{"compound": "BaSrAg2Au2Sn2Se8", "space_group": "P2", "method": "PBE0", "remark": "doubtful: it includes the strain energy of another functional's geometry", "energy of mixing from BaAgAuSnSe4 and SrAgAuSnSe4 in the C2 structure [meV/atom]": 1.233}